DFT results

- bare Ru(0001), reaction HfCl4 → HfCl3* + Cl* at a full inhibitor layer of 1,3-dimethylimidazol-2-ylidene (bound by IMe → C5H7N2* + ½ H2; 3.8 per nm²), 1.57 nm² cell, gas at 10 Pa: transition-state theory on rev-vdW-DF2//r2SCAN+rVV10 (remark: not checked against measurements; an unconfirmed saddle; the product can fall back, so it assumes a further step that takes 1 s; with estimated vibrations) common logarithm of the net per-site reaction rate in s⁻¹ at 150 °C, competition from other reactions ignored -24.9, common logarithm of the net per-site reaction rate in s⁻¹ at 250 °C, competition from other reactions ignored -22.6, common logarithm of the net per-site reaction rate in s⁻¹ at 350 °C, competition from other reactions ignored -21.1
- amorphous Al2O3 with 7.2 OH per nm², reaction [C4H9O3P]H* + Mo(NtBu)2(NMe2)2 → [C4H9O3P]Mo(NtBu)2(NMe2)* + HNMe2 (Mo(NtBu)2(NMe2)2 = bis(tert-butylimido)bis(dimethylamido)molybdenum) at a full inhibitor layer of butylphosphonic acid (bound by BuPO3H2 + OH* → PC4H10O3* + H2O; 5.4 per nm²), 1.11 nm² cell, gas at 10 Pa: transition-state theory on HSE06-D3(BJ)//r2SCAN+rVV10 (remark: not checked against measurements; a chelated product may be lower; crowded by its periodic images; one patch of a glass that a learned potential made; the reference layer relaxed to a lower form; the slab has a lower form; with estimated vibrations) common logarithm of the net per-site reaction rate in s⁻¹ at 150 °C, competition from other reactions ignored -10.1, common logarithm of the net per-site reaction rate in s⁻¹ at 250 °C, competition from other reactions ignored -8.8, common logarithm of the net per-site reaction rate in s⁻¹ at 350 °C, competition from other reactions ignored -7.9
- amorphous Si3N4 with 4.3 NH2 and 4.3 NH per nm², carrying the product of RuO4 → RuO4* (with new covalent bonds), reaction RuO2(μ-O)2* + H2 → RuHO(OH)(μ-O)2*, 1.16 nm² supercell, gas pressure 10 Pa: transition-state theory on HSE06-D3(BJ)//r2SCAN+rVV10 (remark: not checked against measurements; a spin crossing wasn't calculated; its edge-sharing tetrahedra may be unusually reactive; one patch of a glass that a learned potential made; the precursor's own reaction is doubtful; the product can fall back, so it assumes a further step that takes 1 s; the slab has a lower form; with estimated vibrations) common logarithm of the net per-site reaction rate in s⁻¹ at 150 °C, competition from other reactions ignored -10.9, common logarithm of the net per-site reaction rate in s⁻¹ at 250 °C, competition from other reactions ignored -10.9, common logarithm of the net per-site reaction rate in s⁻¹ at 350 °C, competition from other reactions ignored -10.9, common logarithm of the net per-site reaction rate in s⁻¹ at 450 °C, competition from other reactions ignored -10.9
- bare (111) face of copper, reaction [C6H3N3]H* + RuO4 → [C6H3N3]ORuO2(OH)* at a full inhibitor layer of benzotriazole (bound by benzotriazole → C6H4N3* + ½ H2; 4.7 per nm²), 1.48 nm² supercell, gas pressure 10 Pa: transition-state theory on optB88-vdW//r2SCAN+rVV10 (remark: not checked against measurements; from a constrained structure, not a true saddle; the adsorbed precursor is ionized, so this holds only at about one per cell; with estimated vibrations) common logarithm of the net per-site reaction rate in s⁻¹ at 150 °C, competition from other reactions ignored -0.8, common logarithm of the net per-site reaction rate in s⁻¹ at 250 °C, competition from other reactions ignored -0.5, common logarithm of the net per-site reaction rate in s⁻¹ at 350 °C, competition from other reactions ignored -0.4
- amorphous HfO2 with 6.7 OH/nm², reaction O-H* + Hf(NMe2)4 → O-Hf(NMe2)3* + HNMe2 (Hf(NMe2)4 = tetrakis(dimethylamido)hafnium) at a full inhibitor layer of methanethiol (bound by MeSH + OH* → CH3S* + H2O; 3.3 per nm²), 1.19 nm² supercell, gas pressure 10 Pa: transition-state theory on rev-vdW-DF2//r2SCAN+rVV10 (remark: not checked against measurements; from a constrained structure, not a true saddle; one patch of a glass that a learned potential made; with estimated vibrations) common logarithm of the net per-site reaction rate in s⁻¹ at 150 °C, competition from other reactions ignored 4.1, common logarithm of the net per-site reaction rate in s⁻¹ at 250 °C, competition from other reactions ignored 3.4, common logarithm of the net per-site reaction rate in s⁻¹ at 350 °C, competition from other reactions ignored 1.9
- bare (110) face of molybdenum, reaction Ru(tmm)(CO)3 → C7H5O3Ru* + H* (by C-H scission; Ru(tmm)(CO)3 = tricarbonyl(trimethylenemethane)ruthenium) at a full inhibitor layer of bis(dimethylamino)dimethylsilane (bound by SiMe2(NMe2)2 → SiC6H17N2* + ½ H2; 2.0 per nm²), 1.54 nm² supercell, gas pressure 10 Pa: transition-state theory on rev-vdW-DF2//r2SCAN+rVV10 (remark: not checked against measurements; an unconfirmed saddle; assumes that the H is carried off; the inhibitors move aside, over an unknown barrier; with estimated vibrations) common logarithm of the net per-site reaction rate in s⁻¹ at 150 °C, competition from other reactions ignored 3.5, common logarithm of the net per-site reaction rate in s⁻¹ at 250 °C, competition from other reactions ignored 2.3, common logarithm of the net per-site reaction rate in s⁻¹ at 350 °C, competition from other reactions ignored 1.5
- bare (110) face of tungsten, reaction Mo(NtBu)2(NMe2)2 → Mo(NtBu)(NMe2)2* + NtBu* (Mo(NtBu)2(NMe2)2 = bis(tert-butylimido)bis(dimethylamido)molybdenum) at a full inhibitor layer of butanal (bound by butanal → C4H7O* + ½ H2; 4.0 per nm²), less one molecule per cell,, 1.48 nm² supercell, gas pressure 10 Pa: transition-state theory on r2SCAN+rVV10 (remark: not checked against measurements; a product has no bond to the surface, and might desorb; an unconfirmed saddle; its electronic state is in doubt; the product can fall back, so it assumes a further step that takes 1 s; with estimated vibrations) common logarithm of the net per-site reaction rate in s⁻¹ at 150 °C, competition from other reactions ignored -19.7, common logarithm of the net per-site reaction rate in s⁻¹ at 250 °C, competition from other reactions ignored -19.5, common logarithm of the net per-site reaction rate in s⁻¹ at 350 °C, competition from other reactions ignored -19.5
- amorphous SiO2 with 4.1 OH/nm², reaction O-[C8H11O2Si]* + MoO2Cl2 → O-MoOCl2(O[C8H11O2Si])* at a full inhibitor layer of trimethoxy(phenyl)silane (bound by SiPh(OMe)3 + H* → SiC8H11O2* + CH4O; 2.1 per nm²), less one molecule per cell,, 1.45 nm² supercell, gas pressure 10 Pa: transition-state theory on HSE06-D3(BJ)//r2SCAN+rVV10 (remark: not checked against measurements; one patch of a glass that a learned potential made; the product can fall back, so it assumes a further step that takes 1 s; the reference layer relaxed to a lower form; the slab has a lower form; with estimated vibrations) common logarithm of the net per-site reaction rate in s⁻¹ at 250 °C, competition from other reactions ignored -12.6, common logarithm of the net per-site reaction rate in s⁻¹ at 400 °C, competition from other reactions ignored -12.8, common logarithm of the net per-site reaction rate in s⁻¹ at 550 °C, competition from other reactions ignored -13.0
- hydroxylated monoclinic ZrO2 (-111) surface with a bridging OH density of 4.5 nm⁻², reaction O-H* + HfCl4 → O-HfCl3* + HCl at a full inhibitor layer of bis(dimethylamino)dimethylsilane (bound by SiMe2(NMe2)2 + H* → SiC4H12N* + C2H7N; 2.3 per nm²), less one molecule per cell,, 1.33 nm² supercell, gas pressure 10 Pa: transition-state theory on HSE06-D3(BJ)//r2SCAN+rVV10 (remark: not checked against measurements; with estimated vibrations) common logarithm of the net per-site reaction rate in s⁻¹ at 150 °C, competition from other reactions ignored 0.2, common logarithm of the net per-site reaction rate in s⁻¹ at 250 °C, competition from other reactions ignored 2.7, common logarithm of the net per-site reaction rate in s⁻¹ at 350 °C, competition from other reactions ignored 3.9
- TiN(111) surface with a full O monolayer at bulk-continuation N sites, one in three O present as O-H, reaction O-H* + HfI4 → O-HfI3* + HI, 0.93 nm² supercell, gas pressure 10 Pa: transition-state theory on optB88-vdW//r2SCAN+rVV10 (remark: r2SCAN+rVV10 missed its lab check on sticking probabilities) common logarithm of the net per-site reaction rate in s⁻¹ at 150 °C, competition from other reactions ignored 4.0, common logarithm of the net per-site reaction rate in s⁻¹ at 250 °C, competition from other reactions ignored 3.9, common logarithm of the net per-site reaction rate in s⁻¹ at 350 °C, competition from other reactions ignored 3.9, common logarithm of the net per-site reaction rate in s⁻¹ at 450 °C, competition from other reactions ignored 3.6
- Si(100) (2×1) reconstructed surface with every dimer atom capped by one H, reaction Si-H* + HfCp(NMe2)3 → Si-Hf(C5H5)(NMe2)2* + HNMe2 (HfCp(NMe2)3 = (cyclopentadienyl)tris(dimethylamido)hafnium), 1.18 nm² supercell, gas pressure 10 Pa: transition-state theory on HSE06-D3(BJ)//r2SCAN+rVV10 (remark: r2SCAN+rVV10 missed its lab check on sticking probabilities) common logarithm of the net per-site reaction rate in s⁻¹ at 150 °C, competition from other reactions ignored 0.0, common logarithm of the net per-site reaction rate in s⁻¹ at 250 °C, competition from other reactions ignored -0.5, common logarithm of the net per-site reaction rate in s⁻¹ at 350 °C, competition from other reactions ignored -0.8, common logarithm of the net per-site reaction rate in s⁻¹ at 450 °C, competition from other reactions ignored -0.9
- bare Pt(111), reaction MoO2Cl2 → MoO2Cl* + Cl* at a full inhibitor layer of trimethoxy(propyl)silane (bound by Si(nPr)(OMe)3 → SiC6H15O3* + ½ H2; 1.8 per nm²), less one molecule per cell,, 1.67 nm² cell, gas at 10 Pa: transition-state theory on r2SCAN+rVV10 (remark: not checked against measurements; an unconfirmed saddle; the product can fall back, so it assumes a further step that takes 1 s; with estimated vibrations) common logarithm of the net per-site reaction rate in s⁻¹ at 250 °C, competition from other reactions ignored 3.0, common logarithm of the net per-site reaction rate in s⁻¹ at 400 °C, competition from other reactions ignored 2.4, common logarithm of the net per-site reaction rate in s⁻¹ at 550 °C, competition from other reactions ignored 0.7
- bare Co(0001), reaction Ru(EtCp)2 → C14H17Ru* + H* (by C-H scission; Ru(EtCp)2 = bis(ethylcyclopentadienyl)ruthenium) at a full inhibitor layer of butanal (bound by butanal → C4H7O* + ½ H2; 6.1 per nm²), 1.47 nm² cell, gas at 10 Pa: transition-state theory on r2SCAN+rVV10 (remark: not checked against measurements; a structure isn't fully relaxed; from a constrained structure, not a true saddle; the final products' energy is unknown; the inhibitors move aside, over an unknown barrier; with estimated vibrations) common logarithm of the net per-site reaction rate in s⁻¹ at 150 °C, competition from other reactions ignored -46.4, common logarithm of the net per-site reaction rate in s⁻¹ at 250 °C, competition from other reactions ignored -37.8, common logarithm of the net per-site reaction rate in s⁻¹ at 350 °C, competition from other reactions ignored -31.9
- a-MoO3 with 4.1 OH/nm² (Mo native oxide model), reaction MoO2Br2 → MoO2Br* + Br*, 1.46 nm² supercell, gas pressure 10 Pa: transition-state theory on rev-vdW-DF2//r2SCAN+rVV10 (remark: this method missed its lab check on sticking probabilities; from a constrained structure, not a true saddle; one patch of a glass that a learned potential made; the product can fall back, so it assumes a further step that takes 1 s; with estimated vibrations) common logarithm of the net per-site reaction rate in s⁻¹ at 150 °C, competition from other reactions ignored -8.9, common logarithm of the net per-site reaction rate in s⁻¹ at 250 °C, competition from other reactions ignored -9.9, common logarithm of the net per-site reaction rate in s⁻¹ at 350 °C, competition from other reactions ignored -10.6, common logarithm of the net per-site reaction rate in s⁻¹ at 450 °C, competition from other reactions ignored -11.0
- a-Si2N2O with mixed termination (1.7 NH2 + 3.4 OH + 3.4 NH per nm²), reaction MoF6 → MoF5* + F* (opening one of the surface's Si-N bonds), 1.18 nm² supercell, gas pressure 10 Pa: transition-state theory on r2SCAN+rVV10 (remark: this method missed its lab check on sticking probabilities; a higher saddle may lie on the way; includes a surface proton's move; its edge-sharing tetrahedra may be unusually reactive; one patch of a glass that a learned potential made; the slab has a lower form; with estimated vibrations) common logarithm of the net per-site reaction rate in s⁻¹ at 150 °C, competition from other reactions ignored -5.3, common logarithm of the net per-site reaction rate in s⁻¹ at 250 °C, competition from other reactions ignored -4.4, common logarithm of the net per-site reaction rate in s⁻¹ at 350 °C, competition from other reactions ignored -4.0, common logarithm of the net per-site reaction rate in s⁻¹ at 450 °C, competition from other reactions ignored -3.9
- bare (110) face of tantalum, reaction HfCl4 → HfCl2* + Cl* + Cl* (in which further bonds part too), 1.23 nm² supercell, gas pressure 10 Pa: transition-state theory on r2SCAN+rVV10 (remark: this method missed its lab check on sticking probabilities; a higher saddle may lie on the way; other bonds change too) common logarithm of the net per-site reaction rate in s⁻¹ at 150 °C, competition from other reactions ignored 4.2, common logarithm of the net per-site reaction rate in s⁻¹ at 250 °C, competition from other reactions ignored 4.1, common logarithm of the net per-site reaction rate in s⁻¹ at 350 °C, competition from other reactions ignored 4.0, common logarithm of the net per-site reaction rate in s⁻¹ at 450 °C, competition from other reactions ignored 3.8